{"formula": "TlSmS2", "sg": "R-3m", "xc": "r2SCAN+rVV10", "enthalpy of formation [eV per atom]": -1.71}
{"formula": "Na2MnCl4", "sg": "Pbam, no. 55", "xc": "r2SCAN+U", "calculated density [g cm⁻³]": 2.55, "signed distance to the hull of all other phases (positive above) [meV/atom]": 8, "experiment": "density = 2.54 g/cm³ (Sr2PbO4 type, single crystal, X-ray density)"}
{"formula": "Mn2Ni2AsP", "sg": "P-4m2, no. 115", "xc": "r2SCAN meta-GGA", "net magnetization [μ_B/atom]": 1.33}
{"formula": "MgFeInS4", "sg": "P3m1, no. 156", "xc": "r2SCAN, by a search for non-collinear orders", "net moment μ_net with unconstrained spin directions [μB per formula unit]": 0.00}